{"formula": "free-standing (111) slab of monoclinic (P21/c) Hf0.5Zr0.5O2 with 2 cation layers", "case": "Hf and Zr in alternate planes, with 4 H2O taken up on each face per 49 Å² cell", "xc": "one-shot HSE06 on r²SCAN+rVV10 orbitals and geometries", "remark": "the same calculation in r2SCAN+rVV10 missed its lab check", "surface energy σ (mean of both faces, relative to the crystal and free H2O at 0 K) [J/m2]": -0.07, "ΔE per adsorbed H2O with respect to the clean film (negative when adsorption is favored) [eV]": -1.025}
{"formula": "unsupported 8-cation-layer ZrO2 (111) slab cleaved from the centrosymmetric orthorhombic Pbcn phase", "case": "indexed on a 5.0 × 5.6 × 5.2 Å cell, bare", "xc": "PBEsol on r²SCAN+rVV10 geometries", "remark": "not checked against measurements; the Pbcn crystal isn't quite a minimum; it may have no barrier to the lower form; only metastable", "surface energy σ (mean of both faces) [J/m2]": 1.24, "excess energy over the monoclinic bulk crystal (space group P21/c) [meV per cation]": 392.6, "abs(E_vac(top face) − E_vac(bottom face)) [eV]": 0.01}
{"formula": "a free-standing (001) film of 6 cation layers cut from antipolar orthorhombic (Pbca) HfO2", "case": "indexed on a 10.0 × 5.2 × 5.0 Å cell, bare", "xc": "r²SCAN+rVV10", "remark": "not checked against measurements", "surface energy σ (mean of both faces) [J/m2]": 2.21, "excess energy over the monoclinic bulk crystal (space group P21/c) [meV per cation]": 622.0, "total energy of the corresponding bulk phase relative to the bulk m-phase (P21/c) [meV per cation]": 24.0, "abs(E_vac(top face) − E_vac(bottom face)) [eV]": 0.00}